DFT results

r2SCAN+U predicts that BaLa₂MnO₅ in I4/mcm has a magnetic moment per atom of 0.00 Bohr magnetons per atom.

HSE06 predicts that Li₄MgO₃ in Pbcn has a magnetic moment per atom of 0.00 Bohr magnetons per atom.

r2SCAN gives CsY₂InSe₄ in Pm a magnetic moment per atom of 0.00 Bohr magnetons per atom.

r2SCAN gives CaMn(BO₃)₂ in R3̄c a magnetic moment per atom of 0.00 Bohr magnetons per atom.

r2SCAN predicts that Co₂NiSn₃ in P6/mmm has a magnetic moment per atom of 0.00 Bohr magnetons per atom.

r2SCAN gives PbZr₂₃Sn₈O₆₄ in P4̄2m a magnetic moment per atom of 0.00 Bohr magnetons per atom.

r2SCAN gives Ta9Au2 in I4/mmm a magnetic moment per atom of 0.00 Bohr magnetons per atom.

r2SCAN predicts that Fe₇Rh₂Ga in P4/mmm has a magnetic moment per atom of 2.03 Bohr magnetons per atom.

r2SCANh gives weberite-type La3TaO7 in Cmcm a magnetic moment per atom of 0.00 Bohr magnetons per atom.

HSE06 gives Rb₃K₉SiTe₃F₁₀ in R32 a magnetic moment per atom of 0.00 Bohr magnetons per atom.

HSE06+D3 predicts that CaSnTe₂ in Cmcm has a magnetic moment per atom of 0.00 Bohr magnetons per atom.

r2SCAN+rVV10 predicts that FePt3Sb3As3Te2 in P21 has a magnetic moment per atom of 0.00 Bohr magnetons per atom.